## HfNb2Mn3 (P4/mmm)
PET-OMat-S (machine-learned potential) results
incompressibility: 186 GPa

## TiO2(B) (C2/m)
hybrid DFT (HSE06) results
remark: doubtful: it includes the strain energy of another functional's geometry
formation enthalpy: -3.26 eV atom⁻¹
experimental value: TiO2 (rutile, P42/mnm): formation enthalpy -944 kJ/mol (298 K)

## Zn2Sn2GeO8 (C2)
DFT-PBEsol results
formation enthalpy: -1.58 eV atom⁻¹

## Rb2HgO2 (I4/mmm), -1% biaxial strain parallel to (110)
DFT-PBEsol results
calculated direct gap Eg,dir: 2.143 eV

## SnGe3Si2N8 (R3m)
DFT-PBEsol results
transverse elastic wave velocity in the polycrystal: 5.019 km s⁻¹
Debye temperature ΘD from the average sound velocity: 770.7 K

## spinel Mg2SiO4
DFT (r2SCAN) results
static k value: 7.5
experimental value: Mg2SiO4 (Pnma): static permittivity 6 (ceramic, at 1 MHz, bulk density 2.8 g/cm3)

## Sr2ZnN2 (C2/m)
optB88-vdW results
formation enthalpy: -0.90 eV atom⁻¹

## Ca2Au2AsP (Cm)
hybrid DFT (HSE06) results
N(E) within ~0.4 eV of EF: 0.167 states/eV per atom
mixing energy relative to CaAuAs and CaAuP in the P-6m2 structure: 0.053 meV/atom